monoclinic HfO₂(001) after amination, with bridge-bonded NH₂ at 3.8 nm⁻² and bridge-bonded OH at 3.8 nm⁻², O atom (in C7H5CoO2; bonded to C, and to 2 Hf of the surface) of reacted CoCp(CO)2 (turned into C7H7CoNO2 (with NH2 from the slab, on Hf)), coverage 0.95 × 10¹⁴ cm⁻²; PBEsol ΔSCF on r2SCAN+rVV10 geometries (remark: its lab check passed, but had no case like this; the surface is metastable, as it has a lower form; other products may be lower; less sure, as electrons probably drifted into a level that the hole pulls down); BE(O 1s) relative to E_vac of the surface prior to adsorption (single-line experimental calibration): 536.41 eV; XPS chemical shift of O 1s from the substrate component: 1.60 eV
(1̄11)-oriented monoclinic ZrO₂ after surface hydroxylation (4.5 × 10¹⁴ OH/cm² in bridging sites), surface O atom (bonded to Zr, and to B of the adsorbate; accepting an H bond from O; 0.3 Å above the adsorbate-free surface's top heavy atom) beside the adsorbed product of the step O-H* + BCl3 → O-BCl2* + HCl, coverage 0.75 × 10¹⁴ cm⁻²; HSE06 ΔSCF on r2SCAN+rVV10 geometries (remark: its lab check passed, but had no case like this; the product may have lower forms); BE(O 1s) relative to E_vac of the surface prior to adsorption (single-line experimental calibration): 534.84 eV; XPS chemical shift of O 1s from the substrate component: 0.20 eV
α-cristobalite SiO₂(101) surface with 4.9 single silanol groups per nm², surface O atom (bonded to Si, and to Ga of the adsorbate; accepting an H bond from O; 0.1 Å below the adsorbate-free surface's top heavy atom) beside reacted Ga(NEt2)3 (turned into C12H31GaN3 (with H from the slab, on O)), coverage 0.61 × 10¹⁴ cm⁻²; PBEsol ΔSCF on r2SCAN+rVV10 geometries (remark: its lab check passed, but had no case like this; other products may be lower); BE(O 1s) relative to E_vac of the surface prior to adsorption (single-line experimental calibration): 536.69 eV; XPS chemical shift of O 1s from the substrate component: -1.26 eV
hydroxylated α-Al₂O₃(0001) termination with 15.3 μ-OH/nm², O atom (in C4FeO4; bonded to C; 2.7 Å above the adsorbate-free surface's top heavy atom; one of 2 alike) of the adsorbed product of the step Fe(CO)5 → Fe(CO)4* + CO, coverage 0.73 × 10¹⁴ cm⁻²; HSE06 ΔSCF on r2SCAN+rVV10 geometries (remark: its lab check passed, but had no case like this; the product may have lower forms; less sure, as electrons probably drifted into a level that the hole pulls down); BE(O 1s) relative to E_vac of the surface prior to adsorption (single-line experimental calibration): 538.03 eV; XPS chemical shift of O 1s from the substrate component: 3.88 eV
hydroxylated hexagonal La₂O₃(0001) with a surface OH concentration of 10.0 × 10¹⁴ cm⁻², surface O atom (bonded to O and 3 La; 2.6 Å below the adsorbate-free surface's top heavy atom) beside reacted Cl2 (split into 2 × Cl (on La)), coverage 0.83 × 10¹⁴ cm⁻²; r2SCAN ΔSCF on r2SCAN+rVV10 geometries (remark: its lab check passed, but had no case like this; one of several forms of this termination; the surface is metastable, as it has a lower form; other products may be lower; a little less sure, as it converged slowly); BE(O 1s) relative to E_vac of the surface prior to adsorption (single-line experimental calibration): 534.86 eV
wurtzite ZnO(101̄0) fluorinated to 11.9 F/nm², surface O atom (bonded to 2 Zn, and to Hf of the adsorbate; 1.7 Å below the adsorbate-free surface's top heavy atom) beside intact adsorbed HfCl4, coverage 0.75 × 10¹⁴ cm⁻²; HSE06 ΔSCF on r2SCAN+rVV10 geometries (remark: its lab check passed, but had no case like this; the surface is metastable, as it has a lower form; at best metastable, as a reacted form is lower; a bond of the surface opens); BE(O 1s) relative to E_vac of the surface prior to adsorption (single-line experimental calibration): 537.53 eV; XPS chemical shift of O 1s from the substrate component: 0.28 eV
hydroxylated anatase TiO₂(001) at a terminal OH coverage of 4.7 nm⁻², surface O atom (bonded to H and 2 Ti; 0.9 Å below the adsorbate-free surface's top heavy atom) beside reacted MeSO3H (split into CH3O3S (on Ti) and H (on O)), coverage 0.78 × 10¹⁴ cm⁻²; HSE06 ΔSCF on r2SCAN+rVV10 geometries (remark: its lab check passed, but had no case like this; the real surface's full reconstruction is left out; other products may be lower); BE(O 1s) relative to E_vac of the surface prior to adsorption (single-line experimental calibration): 537.07 eV; XPS chemical shift of O 1s from the substrate component: 1.32 eV
bare β-Ga2O3(010), surface O atom (bonded to Ga, and to Si of the adsorbate; 0.5 Å above the adsorbate-free surface's top heavy atom) beside reacted SiH2I2 (split into SiH2 (on O) and 2 × I (on Ga)), coverage 0.73 per nm²; HSE06 ΔSCF on r2SCAN+rVV10 geometries (remark: its lab check passed, but had no case like this; the surface is metastable, as it has a lower form; other products may be lower); BE(O 1s) relative to E_vac of the surface prior to adsorption (single-line experimental calibration): 537.28 eV; XPS chemical shift of O 1s from the substrate component: 0.99 eV